{"formula": "ordered Sn0.5Ge0.5Te", "sg": "No. 166", "case": "+2.4% biaxial strain in the (0001) plane", "xc": "DFT (LDA)", "strain energy E_s [meV/atom]": 8.714, "average in-plane stress (tensile positive) [GPa]": 1.950}
{"formula": "brookite TiO2", "sg": "Pbca", "case": "+1.5% biaxial strain in the (100) plane", "xc": "DFT-PBE", "strain energy E_s [meV/atom]": 4.103, "average in-plane stress (tensile positive) [GPa]": 3.972}
{"formula": "ordered Ta0.5Nb0.5Se4", "sg": "No. 89", "case": "+2.4% biaxial strain in the (001) plane", "xc": "PET-OMAD-S (machine-learned potential)", "strain energy E_s [meV/atom]": 9.078, "average in-plane stress (tensile positive) [GPa]": 2.588}
{"formula": "In2GaAs3", "sg": "No. 156", "case": "+1.5% biaxial strain in the (0001) plane", "xc": "PET-OMat-S+D3(BJ) (machine-learned potential)", "strain energy E_s [meV/atom]": 4.269, "average in-plane stress (tensile positive) [GPa]": 1.664}
{"formula": "YBiCr2O6", "sg": "No. 146", "case": "+1.2% biaxial strain in the (0001) plane", "xc": "MACE-MPA-0 (machine-learned potential)", "strain energy E_s [meV/atom]": 3.087, "average in-plane stress (tensile positive) [GPa]": 3.194}
{"formula": "SnGe3Si2N8", "sg": "Imm2", "case": "-2% biaxial strain in the (001) plane", "xc": "PET-OMat-S (machine-learned potential)", "strain energy E_s [meV/atom]": 9.441, "average in-plane stress (tensile positive) [GPa]": -7.638}
{"formula": "BaSrZr2O6", "sg": "No. 123", "case": "+0.75% biaxial strain in the (001) plane", "xc": "DFT-PBE", "strain energy E_s [meV/atom]": 1.532, "average in-plane stress (tensile positive) [GPa]": 2.441}
{"formula": "CoPt2NiSi4", "sg": "No. 6", "case": "-3% biaxial strain in the (010) plane, other dimensions held", "xc": "rev-vdW-DF2", "strain energy E_s [meV/atom]": 32.83, "average in-plane stress (tensile positive) [GPa]": -13.95}
{"formula": "ordered Hg0.25Zn0.75S", "sg": "No. 156", "case": "+2% biaxial strain in the (10-10) plane", "xc": "Stillinger-Weber (force field)", "strain energy E_s [meV/atom]": 5.794, "average in-plane stress (tensile positive) [GPa]": 2.135}
{"formula": "high quartz (silica)", "case": "-3% biaxial strain in the (10-10) plane", "xc": "Vashishta (force field)", "strain energy E_s [meV/atom]": 7.578, "average in-plane stress (tensile positive) [GPa]": -3.115}
{"formula": "K2NaCl3", "sg": "P-3m1", "case": "-1.2% biaxial strain in the (0001) plane", "xc": "SevenNet-l3i5 (machine-learned potential)", "strain energy E_s [meV/atom]": 0.811, "average in-plane stress (tensile positive) [GPa]": -0.377}
{"formula": "Sn4S5Se3", "sg": "P3m1", "case": "-4.5% biaxial strain in the (0001) plane", "xc": "PBE+D3(BJ)", "strain energy E_s [meV/atom]": 47.42, "average in-plane stress (tensile positive) [GPa]": -7.481}